DFT results

Sr2P7I in P2_13
functional: r²SCAN+rVV10 shifted to the HSE06 gap
E_onset (direct absorption, α = 10/μm): 3.04 eV
direct contribution to the absorption coefficient at 589 nm: 0.00 per μm
theoretical maximum power conversion efficiency of a 0.5 μm thick solar cell from direct absorption: 6.5 %

Sr2FeNbO6 in Fm-3m
functional: r²SCAN+U shifted to the HSE06 gap
E_onset (direct absorption, α = 10/μm): 4.33 eV
direct contribution to the absorption coefficient at 589 nm: 0.00 per μm
theoretical maximum power conversion efficiency of a 0.5 μm thick solar cell from direct absorption: 0.9 %

Hg3S2F2 in I213
functional: r²SCAN shifted to the HSE06 gap
E_onset (direct absorption, α = 10/μm): 4.15 eV
direct contribution to the absorption coefficient at 589 nm: 0.00 per μm
theoretical maximum power conversion efficiency of a 0.5 μm thick solar cell from direct absorption: 1.4 %

NaIrPbH6 in F-43m
functional: r²SCAN shifted to the HSE06 gap
E_onset (direct absorption, α = 10/μm): 4.47 eV
direct contribution to the absorption coefficient at 589 nm: 0.00 per μm
theoretical maximum power conversion efficiency of a 0.5 μm thick solar cell from direct absorption: 3.7 %